Calculated properties

Task: estimate the r2SCAN result for Ag$_2$Ir$_2$O$_5$ (space group P2/m).
Answer: density 10.53 g/cm3, E$_{hull}$ (compound itself excluded from the hull) 22 meV per atom, cohesive energy per atom 4.46 eV/atom and density of states at the Fermi level 0.44 per eV per atom

Q: What does r²SCAN+U give for BMnO$_4$Sb (space group Pnma)?
A: The G is 35 GPa and the E is 89 GPa.

Q: What does r²SCAN+rVV10 give for As$_7$V$_3$ (space group P$\bar{3}$m1)?
A: The maximum magnetic moment on an individual atom is 1.84 μ_B, the saturation magnetization is 0.00 T, the Fermi-level spin polarization magnitude is 0.00 % and the ferromagnetic stabilization energy relative to the lowest competing magnetic order is -49.2 meV per magnetic atom.

Task: estimate the r²SCAN+U+rVV10 result for LaCu2MnFeTc3O12 (space group P1) (remark: the magnetic order is undecided).
Answer: magnetization M 0.00 μB per atom

Q: What does r2SCAN give for BaZrWN4 (space group P21)?
A: The calculated band gap E$_g$ is 2.67 eV.

Q: What does r2SCAN give for B$_3$Fe (space group C2/m) (remark: the magnetic order is undecided)?
A: The magnetization M is 0.00 μB per atom.

Task: estimate the r2SCAN result for Ba$_2$ISb (space group R$\bar{3}$m).
Answer: G 13 GPa and E 32 GPa

Task: estimate the r2SCAN result for N$_3$ThW (space group Pnma).
Answer: magnetization M 0.00 μB per atom